According to r2SCAN, an fcc Ag bicrystal with Σ9 (221)[1-10] symmetric tilt grain boundaries (pulled along its normal at 0 K with the lateral lattice held, 80-site bicrystal 5.8 Å across at its narrowest with boundaries 14 Å apart, 450 eV cutoff, strain counted from the clean bicrystal's length) (remark: a rearranged structure's, as it gave way in part first, so it may depend much on the loading steps) has an Ag–Ag separation of the most stretched neighbour pair at the critical strain (peak stress) of 4.33 Å, a radius of the largest void at peak stress, measured to the nearest nucleus of 2.4 Å and a largest lateral relative displacement of neighbouring atom pairs at maximum stress of 0.7 Å.